Simulation summary

Q: What does ωB97X-D3(BJ) give for the gas-phase protolysis Al(CH3CH(CH3)O)(CH3)2 + HCOOH → Al(CH3CH(CH3)O)(HCOO)(CH3) + CH4?
A: The interatomic distance R(Al-O) of the newly created bond in the first product is 1.93 Å, the Mayer bond order of the new Al-O bond in the first product is 1.20, the Hirshfeld charge of Al in the first product is 0.59 e, the interatomic distance R(H-C) of the newly created bond in the second product is 1.10 Å and the Mayer bond order between the newly bonded H and C atoms in the second product is 1.00.